Computed values

When NaCuBr2 (space group R-3m) is calculated with DFT (r2SCAN), the average volume per atom is 22 Å3/atom.